According to r2SCAN+rVV10, orthorhombic Rb2HgBrCl3 in Immm has a V_zz(Rb) of -1.90 ×10²¹ V/m², an EFG asymmetry parameter η at the Rb site of 0.25, a modulus of the rubidium nuclear quadrupole coupling e²Qq/h of 6.12 MHz, a Rb NQR frequency ν_NQR (highest line) of 3.09 MHz, a V_zz(Br) of 29.7 ×10²¹ V/m² and an EFG asymmetry parameter η at the Br site of 0.12.

According to r2SCAN meta-GGA, Hf2V4Al3C3 in C2/c has a V_zz(Hf) of 4.65 ×10²¹ V/m², an EFG asymmetry parameter η at the Hf site of 0.84, a modulus of the hafnium nuclear quadrupole coupling e²Qq/h of 379 MHz and a Hf NQR frequency ν_NQR (highest line) of 75.0 MHz.

At the r2SCAN+U level, tetragonal Ba8Y4CuW3O24 in I4/mmm shows a V_zz(Ba) of -4.49 ×10²¹ V/m², an EFG asymmetry parameter η at the Ba site of 0.22, a modulus of the barium nuclear quadrupole coupling e²Qq/h of 25.6 MHz, a Ba NQR frequency ν_NQR (highest line) of 12.9 MHz, a V_zz(Cu) of -21.8 ×10²¹ V/m² and an EFG asymmetry parameter η at the Cu site of 0.00.

At the r2SCAN meta-GGA level, hexagonal CaAg3Zn2 in P6_3/mmc shows a V_zz(Ca) of -0.80 ×10²¹ V/m², an EFG asymmetry parameter η at the Ca site of 0.00, a modulus of the calcium nuclear quadrupole coupling e²Qq/h of 0.791 MHz, a Ca NQR frequency ν_NQR (highest line) of 0.169 MHz, a V_zz(Zn) of 4.22 ×10²¹ V/m² and an EFG asymmetry parameter η at the Zn site of 0.00.

According to r2SCAN meta-GGA, monoclinic Ac2MnSnS6 in P2_1/c has a V_zz(Mn) of 2.73 ×10²¹ V/m², an EFG asymmetry parameter η at the Mn site of 0.04, a modulus of the manganese nuclear quadrupole coupling e²Qq/h of 21.8 MHz, a Mn NQR frequency ν_NQR (highest line) of 6.54 MHz, a V_zz(Ac) of -12.0 ×10²¹ V/m² and an EFG asymmetry parameter η at the Ac site of 0.51.

According to r2SCAN meta-GGA, CmSF in P4/nmm has a V_zz(S) of -2.55 ×10²¹ V/m², an EFG asymmetry parameter η at the S site of 0.00, a modulus of the sulfur nuclear quadrupole coupling e²Qq/h of 4.28 MHz, a S NQR frequency ν_NQR (highest line) of 2.14 MHz, a V_zz(F) of 1.54 ×10²¹ V/m² and an EFG asymmetry parameter η at the F site of 0.00.

At the r2SCAN meta-GGA level, rhombohedral BaAu6Si in R-3m shows a V_zz(Ba) of -3.78 ×10²¹ V/m², an EFG asymmetry parameter η at the Ba site of 0.00, a modulus of the barium nuclear quadrupole coupling e²Qq/h of 21.6 MHz, a Ba NQR frequency ν_NQR (highest line) of 10.8 MHz, a V_zz(Si) of 3.82 ×10²¹ V/m² and an EFG asymmetry parameter η at the Si site of 0.00.

According to r2SCAN meta-GGA, MgCu2Ga3 in Immm has a V_zz(Mg) of 1.09 ×10²¹ V/m², an EFG asymmetry parameter η at the Mg site of 0.05, a modulus of the magnesium nuclear quadrupole coupling e²Qq/h of 5.25 MHz and a Mg NQR frequency ν_NQR (highest line) of 1.57 MHz.

According to r2SCAN meta-GGA, tetragonal Sc2Cu2Sb in P4/mbm has a V_zz(Sc) of -4.43 ×10²¹ V/m², an EFG asymmetry parameter η at the Sc site of 0.14, a modulus of the scandium nuclear quadrupole coupling e²Qq/h of 23.6 MHz, a Sc NQR frequency ν_NQR (highest line) of 5.04 MHz, a V_zz(Cu) of 3.08 ×10²¹ V/m² and an EFG asymmetry parameter η at the Cu site of 0.23.

According to r2SCAN+U, monoclinic Ba2ThPuO6 in C2/m has a V_zz(Ba) of -8.75 ×10²¹ V/m², an EFG asymmetry parameter η at the Ba site of 0.71, a modulus of the barium nuclear quadrupole coupling e²Qq/h of 49.9 MHz, a Ba NQR frequency ν_NQR (highest line) of 27.0 MHz, a V_zz(Th) of -13.2 ×10²¹ V/m² and an EFG asymmetry parameter η at the Th site of 0.26.

At the r2SCAN meta-GGA level, monoclinic Ti5Co2 in C2/c shows a V_zz(Co) of 1.48 ×10²¹ V/m², an EFG asymmetry parameter η at the Co site of 0.81, a modulus of the cobalt nuclear quadrupole coupling e²Qq/h of 15.0 MHz and a Co NQR frequency ν_NQR (highest line) of 2.99 MHz.

At the r2SCAN meta-GGA level, tetragonal Y2NiIr3P4 in P-4m2 shows a V_zz(Y) of 1.06 ×10²¹ V/m², an EFG asymmetry parameter η at the Y site of 0.66, a V_zz(Ni) of 1.45 ×10²¹ V/m², an EFG asymmetry parameter η at the Ni site of 0.00, a modulus of the nickel nuclear quadrupole coupling e²Qq/h of 5.69 MHz and a Ni NQR frequency ν_NQR (highest line) of 2.84 MHz.